We ran TM on LaRhAs in P63/mmc and found that its enthalpy of formation is -1.1 eV/atom.